Simulation summary

We ran DFT-r2SCAN on an O atom (bonded to 2 Ga and 1 Zn at 1.85 to 1.98 Å) in amorphous Ga-Zn oxide (Ga:Zn = 1:1) (defect-free, quenched sample 8) (remark: such values missed their lab check; a learned potential made the glass) and found that its quadrupole coupling C_Q of ¹⁷O is 3.84 MHz and its field-gradient asymmetry η is 0.76.
When substitutional I on the S site (IS) in stibnite antimony sulfide in Pnma (on the 4c site with 3 Sb neighbours at a mean 2.63 Å) is calculated with DFT-HSE06 (remark: this method missed its lab check), the highest stable charge is 1 e and the lowest stable charge is -1 e.
We ran DFT-r2SCAN on an O atom (bonded to 2 Ga and 1 Zn; 3.90 Å from the defect) at an O vacancy (charge +2; the missing O was bonded to 3 Ga; nearest metals Ga at 2.0 Å, Ga at 2.5 Å, Ga at 3.1 Å, Ga at 3.5 Å and Ga at 3.5 Å) in amorphous Ga-Zn oxide (Ga:Zn = 2:1) (remark: such values missed their lab check; a learned potential made the glass) and found that its quadrupole coupling C_Q of ¹⁷O is 5.25 MHz and its field-gradient asymmetry η is 0.38.
When an In atom (with a share of the trapped electrons; neighbours O at 2.08, 2.30, 2.33, 2.39 and 2.41 Å; nearest metal In at 2.92 Å; 2.48 Å from the defect) at interstitial H (charge -1; as a hydroxyl; nearest metals In at 2.5 Å, In at 2.5 Å, In at 2.5 Å, Ga at 2.9 Å and Ga at 3.1 Å) in amorphous In-Ga oxide (In:Ga = 1:2) is calculated with DFT-r2SCAN (remark: not checked against measurements; a learned potential made the glass; metals trap two of the electrons, and in HSE06 such forms are almost never as stable as charge +1; includes a lasting rearrangement of the glass; without the cell's charged background, about 0.2 eV higher per unit of positive charge; with the core hole its sign may differ), the initial-state In 1s binding-energy shift (relative to its element's mean in the defect-free film) is 0.12 eV and the initial-state In 1s binding-energy shift (relative to the same atom without the defect) is -0.15 eV.
When V-doped SnO2 (P42/mnm, 4.17% of Sn sites substituted, 1.1×10²¹ cm⁻³) (periodic array of neutral dopants, at the undoped r2SCAN lattice, no spin-orbit coupling) is calculated with HSE06 on r²SCAN geometries (remark: not checked against measurements), the mean energy of the third-lowest majority-spin V d level in the conduction band (above the valence band edge) is 5.98 eV, the bottom of the third-lowest majority-spin V d level in the conduction band (above the valence band edge) is 5.73 eV, the top of the third-lowest majority-spin V d level in the conduction band (above the valence band edge) is 6.07 eV, the filling of the third-lowest majority-spin V d level in the conduction band is 0.0 % and the share on V of the third-lowest majority-spin V d level in the conduction band is 49 %.
We ran DFT-r2SCAN on Cr impurity in titanium monosilicide in Pnma (rich limits set by the pure elements or spontaneous vacancies, ignoring other compounds) (remark: not checked against measurements) and found that its equilibrium activation energy of diffusion as an interstitial, from its most stable site (Ti-rich) is 4.03 eV and its equilibrium activation energy of diffusion as an interstitial, from its most stable site (Si-rich) is 4.88 eV.
We ran r²SCAN+rVV10 on the reaction SnH4(g) + H* → SnH3* + H2(g) (exchange with a surface group; the two bonds swap partners) at a surface Sn atom next to Ge on hydrogen-passivated germanium (001) surface with 2×1 periodicity (2.56 nm² cell) and found that its Sn-Sn distance at the transition state (a bond that the reaction forms) is 3.94 Å, its H-H distance at the transition state (a bond that the reaction forms) is 0.85 Å, its Sn-H distance at the transition state (a bond that the reaction breaks, shorter of two) is 2.12 Å, its Sn-H distance at the transition state (a bond that the reaction breaks, longer of two) is 2.31 Å and its lower bound on the transition state's imaginary frequency is 288 cm-1.
We ran r²SCAN+rVV10 on perovskite CaTiO3 with 2 Bi substituting for Ca and 1 Ca vacancy per 8 formula units (lowest arrangement found, stress-free, space group Pm, pseudocubic axes a ≤ b ≤ c) (remark: this method missed its lab check; the perovskite cell's tilts and polarity may come from its cation order; the cell is polar, so this may be a frozen ferroelectric's response) and found that its soft-mode frequency along a is 68 cm-1, its soft-mode frequency along b is 91 cm-1, its soft-mode frequency along c is 65 cm-1, its soft-mode share of the ionic permittivity along a is 0.36, its soft-mode share of the ionic permittivity along b is 0.68 and its soft-mode share of the ionic permittivity along c is 0.11.